Calculated properties

| compound | symmetry | method | result |
|---|---|---|---|
| Cl6In2LaLi | #12 | r2SCAN+rVV10 | mean Bader charge (Li) 0.92 e; mean Bader charge (La) 2.10 e; mean Bader charge (In) 0.81 e; mean Bader charge (Cl) -0.77 e |
| AlCu5Pt2 | #55 | DFT (r2SCAN) | mean Bader charge (Pt) -1.29 e; mean Bader charge (Cu) 0.11 e; mean Bader charge (Al) 2.04 e |
| C16H14CdN4O2Se2 | P21/c | r2SCAN+rVV10 | mean Bader charge (Cd) 1.22 e; mean Bader charge (C) 0.34 e; mean Bader charge (O) -1.19 e; mean Bader charge (N) -1.37 e; mean Bader charge (H) 0.08 e; mean Bader charge (Se) 0.00 e |
| InLa2Se | #63 | r2SCAN+rVV10 | mean Bader charge (La) 1.41 e; mean Bader charge (In) -1.30 e; mean Bader charge (Se) -1.53 e |
| ordered VW0.75Mo0.25 | #47 | DFT (r2SCAN) | mean Bader charge (V) 0.71 e; mean Bader charge (W) -0.77 e; mean Bader charge (Mo) -0.53 e |
| C10H9NO6 | #2 | r2SCAN+rVV10 | mean Bader charge (C) 0.44 e; mean Bader charge (H) 0.10 e; mean Bader charge (O) -0.95 e; mean Bader charge (N) 0.40 e |
| BrS2SbSn | #11 | r2SCAN+rVV10 | mean Bader charge (Sn) 1.02 e; mean Bader charge (Sb) 1.35 e; mean Bader charge (S) -0.90 e; mean Bader charge (Br) -0.56 e |
| Li2ScPaTe4 | P2/m | r2SCAN+rVV10 | mean Bader charge (Li) 0.90 e; mean Bader charge (Sc) 1.64 e; mean Bader charge (Pa) 1.74 e; mean Bader charge (Te) -1.30 e |
| Pa3Rb4S12U | #229 | r2SCAN+rVV10 | mean Bader charge (Rb) 0.85 e; mean Bader charge (Pa) 2.34 e; mean Bader charge (U) 2.19 e; mean Bader charge (S) -1.05 e |
| Cu7Mn11O24 | C2/m | r2SCAN+U | mean Bader charge (Cu) 0.93 e; mean Bader charge (Mn) 1.90 e; mean Bader charge (O) -1.14 e |
| Au3Ca2P | #25 | DFT (r2SCAN) | mean Bader charge (Ca) 1.49 e; mean Bader charge (Au) -0.77 e; mean Bader charge (P) -0.67 e |
| F6HgK2Yb | #5 | DFT (r2SCAN) | mean Bader charge (K) 0.90 e; mean Bader charge (Yb) 2.22 e; mean Bader charge (Hg) 0.83 e; mean Bader charge (F) -0.81 e |